Computed values

## AlCu2Co (R3m, rhombohedral)
DFT (PBEsol) results
volume: 11.8 Å^3/atom

## ordered Cd0.125Zn0.875O (Amm2, orthorhombic), Ni atom occupying a Zn lattice site (NiZn) (site 1 of 4), 1-in-14 replacement
DFT (r2SCAN) results
total spin magnetic moment of the cell: 2 Bohr magnetons
largest local magnetic moment (spin contribution): 1.631 Bohr magnetons